{"compound": "Ca2Au3Bi", "space_group": "P6/mmm", "system": "Sr substituting for Ca (next to 12 Au and 2 Ca), 1 in 12", "method": "HSE06", "substitution energy E_sub [eV]": -0.1}
{"compound": "AgNi3Ca2Sb4", "space_group": "#115", "system": "Au dopant on an Ag site (Au_Ag), 1/4 substitution", "method": "PET-MAD-S 1.6 (machine-learned potential)", "substitution energy E_sub [eV]": -0.2}
{"compound": "AlIn2ScN4", "space_group": "#10", "system": "Ge dopant on an Al site (Ge_Al), 1/4 substitution", "method": "optB88-vdW", "remark": "doubtful: it includes the strain energy of another functional's geometry", "substitution energy E_sub [eV]": 3.3}
{"compound": "W2TaTi2N5", "space_group": "#156", "system": "P dopant on a N site (P_N) (next to 3 Ta and 3 Ti), 1/20 substitution", "method": "SG4", "remark": "doubtful: it includes the strain energy of another functional's geometry", "substitution energy E_sub [eV]": 3.3}